Simulation summary

PdIn2F5 (P4/mmm) / OFR2 / density of states within about 0.2 eV of the Fermi energy 0.066 states/eV per atom